First-principles data

compound & symmetry & system & functional & result \\
\hline
GaFeI₆ & Cm, No. 8 & at p = 0.5 GPa & MACE-MPA-0+D3(BJ) (machine-learned potential) & volume 38.4 Å³ per atom \\
HfSi₄C₅ & R3m, No. 160 & - & PBEsol & volume 11.4 Å³ per atom \\
Ba₂AsH & P4/nmm, No. 129 & - & vdW-DF3-opt2 & volume 27.9 Å³ per atom \\
Ga₃Ni₃RuTi & Amm2, No. 38 & - & PBEsol & density of states within about 0.2 eV of the Fermi level 0.636 states/eV per atom \\
RbTe & Pbam & +2.4% uniaxial strain along [100], other dimensions held & PBEsol & hole mass (harmonic mean over directions) 0.569 m_e; energy relative to the unstrained cell 1.321 meV/atom; uniaxial stress, positive in tension 0.468 GPa \\
VNi2Pb & P21/m & - & r2SCAN & volume 14.9 Å³ per atom \\
C4H5BrClN3 & P-1 & at 0.5 GPa & HISS & calculated smallest direct gap 3.770 eV \\
ZrS2 & P63mc & -1% biaxial strain in the (0001) plane & DSH & calculated smallest direct gap 2.715 eV \\